Br₆Cu₂Te [R3̄]
functional: HSE06
computed least direct gap: 2.39 eV